DFT-PBE predicts that a (11-20) film of HfAl (about 8 Å thick) has a work function of 3.20 eV. DFT-PBEsol gives a nanosheet of TiSnS₂Se₂ (P2/m, monoclinic) (1 layer) a work function of 5.90 eV. DFT (r2SCAN) predicts that eta2-AlCu (100) (8.9 Å film) has a work function of 4.04 eV. r²SCAN+rVV10 gives the (100) surface of Pt2GeSi (Pmma) (9.8 Å film) (remark: doubtful) a work function of 4.91 eV. DFT-PBEsol predicts that VPtSi (110) (F4̄3m, cubic) (8.1 Å film) has a work function of 4.63 eV. PBE+D3(BJ) gives Mg₃Cd (111) (Pm3̄m, cubic) (12.7 Å film) a work function of 3.85 eV. DFT-PBE predicts that a (001)-oriented film of HfNi (about 10 Å thick, with Ti for the outermost Hf) has a work function of 4.05 eV. DFT (r2SCAN) gives a sheet of HfNbSe4 a work function of 5.14 eV.